DFT results

the reaction HI* → H* + I* on Ru(0001) precovered with 1.3 cod per nm² (1.59 nm² cell, cod: 1,5-cyclooctadiene) was studied in r2SCAN+rVV10//rev-vdW-DF2 (remark: not checked against measurements), where its reaction energy at infinite separation of the adsorbed species equals -2.60 eV.

O_i near the Al₂O₃/Al₀.₂₅Ga₀.₇₅N(0001) interface (4.8 Å into the Al0.25Ga0.75N from interface 1, the Ga face, (0001), of Al0.25Ga0.75N against Al2O3, bonded to 2 Al + 2 Ga at charge +2, bonded to 3 Al at charge -2) was studied in DFT (r2SCAN) (remark: one site in one model; a metastable level in HSE06; includes a wider rearrangement of the stack; the defect moves or rebonds away from this site; the same calculation in HSE06 missed its lab check), where its ε(+2/+1) − E_VBM, Al₀.₂₅Ga₀.₇₅N equals 0.91 eV, its ε(+1/0) − E_VBM, Al₀.₂₅Ga₀.₇₅N equals 0.46 eV, its ε(0/-1) − E_VBM, Al₀.₂₅Ga₀.₇₅N equals 2.86 eV and its ε(-1/-2) − E_VBM, Al₀.₂₅Ga₀.₇₅N equals 2.11 eV.